formula & space group & case & functional & strain normal to the (0001) plane [%] \\
\hline
ScGaN2 & P3m1 & -3% biaxial strain in the (0001) plane & DFT (PBEsol) & 3.295 \\
zinc germanium dinitride & R$\bar{3}$m, No. 166 & (0001) plane strained biaxially by +1.2% & DFT (PBEsol) & -0.538 \\
SrAlSiH & P3m1, No. 156 & (0001) plane strained biaxially by -1.5% & DFT (PBEsol) & 1.281 \\
α-copper(I) gallium oxide & - & (0001) plane strained biaxially by -1% & DFT (PBEsol) & 0.431 \\
Ti2AlC MAX phase & P63/mmc & +1.5% biaxial strain in the (0001) plane & DFT (PBEsol) & -0.668 \\
NiAs-type IrSn & P6$_{3}$/mmc, No. 194 & (0001) plane strained biaxially by +0.8% & DFT (PBEsol) & -0.670 \\
SrMg$_{2}$Sb$_{2}$ & P$\bar{3}$m1, No. 164 & (0001) plane strained biaxially by +1% & DFT (PBEsol) & -0.666 \\
MgGeN2 & R-3m & +1.5% biaxial strain in the (0001) plane & DFT (PBEsol) & -0.374 \\
Ga$_{2}$AlN$_{3}$ & P3m1, No. 156 & (0001) plane strained biaxially by +1% & DFT (PBEsol) & -0.412 \\
SrMg$_{2}$N$_{2}$ & P$\bar{3}$m1, No. 164 & (0001) plane strained biaxially by +0.8% & DFT (PBEsol) & -0.458 \\
hexagonal close-packed elemental magnesium & - & (0001) plane strained biaxially by +1% & DFT (PBEsol) & -0.430 \\
Ti$_{2}$CS MAX phase & - & (0001) plane strained biaxially by +1% & DFT (PBEsol) & -0.584 \\
wurtzite AlN & P63mc & +2% biaxial strain in the (0001) plane & DFT (PBEsol) & -1.308 \\
dolomite (CaMgC$_{2}$O$_{6}$) & - & (0001) plane strained biaxially by -1% & DFT (PBEsol) & 1.141 \\
rhombohedral germanium(II) telluride & - & (0001) plane strained biaxially by -2% & DFT (r2SCAN) & 2.645 \\
B$_{2}$PSb & R3m, No. 160 & (0001) plane strained biaxially by +3% & DFT (PBEsol) & -0.746 \\
GaBNP & P3m1, No. 156 & (0001) plane strained biaxially by -1.5% & DFT (PBEsol) & 0.359 \\
Rb$_{2}$PtC$_{2}$ & P$\bar{3}$m1, No. 164 & (0001) plane strained biaxially by +3% & DFT (PBEsol) & -0.165 \\
InBPSb & R3m, No. 160 & (0001) plane strained biaxially by -1.5% & DFT (PBEsol) & 0.608 \\
hexagonal lanthanum sesquioxide & - & (0001) plane strained biaxially by -2.4% & DFT (PBEsol) & 3.076 \\
GaAlN$_{2}$ & P3m1, No. 156 & (0001) plane strained biaxially by -1.2% & DFT (PBEsol) & 0.612 \\
GaBPSb & P3m1 & +3% biaxial strain in the (0001) plane & DFT (PBEsol) & -0.606 \\
calcium subnitride & R$\bar{3}$m, No. 166 & (0001) plane strained biaxially by -1.5% & DFT (PBEsol) & 0.304 \\
InAlN$_{2}$ & R3m, No. 160 & (0001) plane strained biaxially by -3% & DFT (PBEsol) & 1.554 \\
zinc monoxide & - & (0001) plane strained biaxially by -2.25% & DFT (PBEsol) & 2.248 \\
Zn$_{2}$SSe & P3m1, No. 156 & (0001) plane strained biaxially by +0.8% & DFT (PBEsol) & -0.495 \\
graphite (carbon) & P6$_{3}$/mmc, No. 194 & (0001) plane strained biaxially by +1.2% & rev-vdW-DF2 & 0.193 \\
potassium lanthanum sulfide & R$\bar{3}$m, No. 166 & (0001) plane strained biaxially by +4.5% & DFT (PBEsol) & -3.844 \\
GaAlP2 & P3m1 & -2% biaxial strain in the (0001) plane & DFT (PBEsol) & 0.947 \\
TiP-type ZrAs & P63/mmc & +3.6% biaxial strain in the (0001) plane & DFT (PBEsol) & -3.180 \\
Ge$_{2}$STe & R3m, No. 160 & (0001) plane strained biaxially by -0.75% & rev-vdW-DF2 & 0.870 \\
CaMg$_{2}$As$_{2}$ & P$\bar{3}$m1, No. 164 & (0001) plane strained biaxially by +0.75% & DFT (PBEsol) & -0.463 \\